How well do first-principles methods describe fluorite-type PtAl2?

Superconducting temperature
- calculated, PBEsol+SOC, by Allen and Dynes formula: 0.36 K
- calculated, r2SCAN, by McMillan's formula: 0.56 K
- calculated, PBEsol+SOC: 0.27 K
- calculated, r2SCAN: 0.43 K
- calculated, isotropic Eliashberg theory in PBEsol: 0.3 K
- calculated, r2SCAN, by Allen and Dynes formula: 0.57 K
- calculated, PBEsol+SOC, by McMillan's formula: 0.36 K
- calculated, anisotropic Eliashberg theory in PBEsol: 0.3 K
- experiment: 0.55 K
- experiment: 0.5 K (CaF2 type)